Computed values

- Cd4TeSe2S [I-42m]: r2SCAN + spin-orbit coupling SO split-off energy 0.42 eV, magnitude of the valence-band spin splitting 0.00 meV, conduction band spin-splitting energy 0.00 meV
- AgMg<sub>2</sub>InSe<sub>4</sub> [No. 121]: r2SCAN + spin-orbit coupling SO split-off energy 0.22 eV, magnitude of the valence-band spin splitting 1 meV, coefficient α of the SOC-induced valence-band spin splitting 0.10 eV Å, conduction band spin-splitting energy 0.00 meV
- Rb<sub>3</sub>TaTeSe<sub>3</sub> [No. 160]: r2SCAN + spin-orbit coupling SO split-off energy 0.26 eV, magnitude of the valence-band spin splitting 0.00 meV, conduction band spin-splitting energy 0.00 meV, spin-splitting parameter α of the conduction band 0.08 eV Å
- NaBaRhH6 [F-43m]: r2SCAN + spin-orbit coupling SO split-off energy 0.20 eV, magnitude of the valence-band spin splitting 170 meV, conduction band spin-splitting energy 0.00 meV
- CuInHfSe<sub>4</sub> [No. 74]: r2SCAN + spin-orbit coupling SO split-off energy 0.22 eV, magnitude of the valence-band spin splitting 0.00 meV, coefficient α of the SOC-induced valence-band spin splitting 0.00 eV Å, conduction band spin-splitting energy 0.00 meV, spin-splitting parameter α of the conduction band 0.00 eV Å
- MgScAlS4 [Imma]: r2SCAN + spin-orbit coupling SO split-off energy 0.086 eV, magnitude of the valence-band spin splitting 0.00 meV, coefficient α of the SOC-induced valence-band spin splitting 0.00 eV Å, conduction band spin-splitting energy 0.00 meV, spin-splitting parameter α of the conduction band 0.00 eV Å
- Ba2TeBr2 [P-3m1]: r2SCAN + spin-orbit coupling SO split-off energy 0.68 eV, magnitude of the valence-band spin splitting 0.00 meV, coefficient α of the SOC-induced valence-band spin splitting 0.00 eV Å, conduction band spin-splitting energy 0.00 meV, spin-splitting parameter α of the conduction band 0.00 eV Å
- TiMnIrGe [F-43m]: r2SCAN + spin-orbit coupling SO split-off energy 0.018 eV, magnitude of the valence-band spin splitting 19 meV, conduction band spin-splitting energy 0.00 meV
- thorium oxyselenide [No. 129]: r2SCAN + spin-orbit coupling SO split-off energy 0.73 eV, magnitude of the valence-band spin splitting 0.00 meV, coefficient α of the SOC-induced valence-band spin splitting 0.00 eV Å, conduction band spin-splitting energy 0.00 meV, spin-splitting parameter α of the conduction band 0.00 eV Å
- SnGeSi2 [I-42d]: r2SCAN + spin-orbit coupling SO split-off energy 0.25 eV, magnitude of the valence-band spin splitting 0.00 meV, coefficient α of the SOC-induced valence-band spin splitting 0.08 eV Å, conduction band spin-splitting energy 0.00 meV
- CuZn<sub>2</sub>AlTe<sub>4</sub> [No. 121]: r2SCAN + spin-orbit coupling SO split-off energy 0.58 eV, magnitude of the valence-band spin splitting 1 meV, coefficient α of the SOC-induced valence-band spin splitting 0.10 eV Å, conduction band spin-splitting energy 0.00 meV
- Rb6Ba4Cu12Se13 [Im-3]: r2SCAN + spin-orbit coupling SO split-off energy 0.098 eV, magnitude of the valence-band spin splitting 0.00 meV, coefficient α of the SOC-induced valence-band spin splitting 0.00 eV Å, conduction band spin-splitting energy 0.00 meV, spin-splitting parameter α of the conduction band 0.00 eV Å
- CsMgZn<sub>3</sub>As<sub>2</sub>P [No. 25]: r2SCAN + spin-orbit coupling SO split-off energy 0.21 eV, magnitude of the valence-band spin splitting 0.00 meV, conduction band spin-splitting energy 0.00 meV
- LiTlTe<sub>2</sub> [No. 122]: r2SCAN + spin-orbit coupling SO split-off energy 0.84 eV, magnitude of the valence-band spin splitting 0.00 meV, coefficient α of the SOC-induced valence-band spin splitting 0.09 eV Å, conduction band spin-splitting energy 0.00 meV, spin-splitting parameter α of the conduction band 0.26 eV Å
- Sr<sub>2</sub>Ca<sub>2</sub>As<sub>2</sub>O [No. 139]: r2SCAN + spin-orbit coupling SO split-off energy 0.24 eV, magnitude of the valence-band spin splitting 0.00 meV, coefficient α of the SOC-induced valence-band spin splitting 0.00 eV Å, conduction band spin-splitting energy 0.00 meV, spin-splitting parameter α of the conduction band 0.00 eV Å
- ZnBe<sub>3</sub>Se<sub>4</sub> [No. 215]: r2SCAN + spin-orbit coupling SO split-off energy 0.40 eV, magnitude of the valence-band spin splitting 0.00 meV, conduction-band spin-orbit splitting Δ<sub>SO</sub> 0.006 eV, conduction band spin-splitting energy 0.00 meV
- CuAlTe2 [I-42d]: r2SCAN + spin-orbit coupling SO split-off energy 0.49 eV, magnitude of the valence-band spin splitting 1 meV, coefficient α of the SOC-induced valence-band spin splitting 0.12 eV Å, conduction band spin-splitting energy 0.00 meV
- Ba2SrMoO6 [Fm-3m]: r2SCAN + spin-orbit coupling SO split-off energy 0.018 eV, magnitude of the valence-band spin splitting 0.00 meV, coefficient α of the SOC-induced valence-band spin splitting 0.00 eV Å, conduction band spin-splitting energy 0.00 meV, spin-splitting parameter α of the conduction band 0.00 eV Å
- ordered Cd<sub>0.75</sub>Zn<sub>0.25</sub>Te [No. 215]: r2SCAN + spin-orbit coupling SO split-off energy 0.84 eV, magnitude of the valence-band spin splitting 0.00 meV, conduction band spin-splitting energy 0.00 meV
- AgZn2GaTe4 [I-42m]: r2SCAN + spin-orbit coupling SO split-off energy 0.74 eV, magnitude of the valence-band spin splitting 0.00 meV, coefficient α of the SOC-induced valence-band spin splitting 0.14 eV Å, conduction band spin-splitting energy 0.00 meV
- double perovskite Ba<sub>2</sub>YSbO<sub>6</sub>: r2SCAN + spin-orbit coupling SO split-off energy 0.018 eV, magnitude of the valence-band spin splitting 0.00 meV, coefficient α of the SOC-induced valence-band spin splitting 0.00 eV Å, conduction band spin-splitting energy 0.00 meV, spin-splitting parameter α of the conduction band 0.00 eV Å
- Cd<sub>2</sub>ZnSe<sub>3</sub> [No. 44]: r2SCAN + spin-orbit coupling SO split-off energy 0.36 eV, magnitude of the valence-band spin splitting 0.00 meV, conduction band spin-splitting energy 0.00 meV
- half-Heusler hafnium nickel tin [No. 216]: r2SCAN + spin-orbit coupling SO split-off energy 0.10 eV, magnitude of the valence-band spin splitting 0.00 meV, conduction band spin-splitting energy 0.00 meV
- Cs<sub>3</sub>LaY<sub>2</sub>Se<sub>6</sub> [No. 12]: r2SCAN + spin-orbit coupling SO split-off energy 0.40 eV, magnitude of the valence-band spin splitting 0.00 meV, coefficient α of the SOC-induced valence-band spin splitting 0.00 eV Å, conduction band spin-splitting energy 0.00 meV, spin-splitting parameter α of the conduction band 0.00 eV Å
- sodium lutetium sulfide [No. 166]: r2SCAN + spin-orbit coupling SO split-off energy 0.11 eV, magnitude of the valence-band spin splitting 0.00 meV, coefficient α of the SOC-induced valence-band spin splitting 0.00 eV Å, conduction band spin-splitting energy 0.00 meV, spin-splitting parameter α of the conduction band 0.00 eV Å
- NaCd<sub>2</sub>InTe<sub>4</sub> [No. 121]: r2SCAN + spin-orbit coupling SO split-off energy 0.82 eV, magnitude of the valence-band spin splitting 0.00 meV, coefficient α of the SOC-induced valence-band spin splitting 0.17 eV Å, conduction band spin-splitting energy 0.00 meV
- Zn<sub>2</sub>PAt [No. 122]: r2SCAN + spin-orbit coupling SO split-off energy 1.30 eV, magnitude of the valence-band spin splitting 0.00 meV, conduction band spin-splitting energy 0.00 meV
- Ti<sub>3</sub>Ni<sub>4</sub>As<sub>4</sub> [No. 121]: r2SCAN + spin-orbit coupling SO split-off energy 0.067 eV, magnitude of the valence-band spin splitting 0.00 meV, conduction band spin-splitting energy 11 meV
- RaSrHfSnO<sub>6</sub> [No. 216]: r2SCAN + spin-orbit coupling SO split-off energy 0.018 eV, magnitude of the valence-band spin splitting 0.00 meV, conduction band spin-splitting energy 0.00 meV
- NaSr<sub>2</sub>LaSe<sub>4</sub> [No. 10]: r2SCAN + spin-orbit coupling SO split-off energy 0.35 eV, magnitude of the valence-band spin splitting 0.00 meV, coefficient α of the SOC-induced valence-band spin splitting 0.00 eV Å, conduction band spin-splitting energy 0.00 meV, spin-splitting parameter α of the conduction band 0.00 eV Å
- beryllia [No. 216]: r2SCAN + spin-orbit coupling SO split-off energy 0.037 eV, magnitude of the valence-band spin splitting 0.00 meV, conduction band spin-splitting energy 0.00 meV
- ordered Na<sub>2</sub>Se<sub>0.8</sub>S<sub>0.2</sub> [No. 87]: r2SCAN + spin-orbit coupling SO split-off energy 0.30 eV, magnitude of the valence-band spin splitting 0.00 meV, coefficient α of the SOC-induced valence-band spin splitting 0.00 eV Å, conduction band spin-splitting energy 0.00 meV, spin-splitting parameter α of the conduction band 0.00 eV Å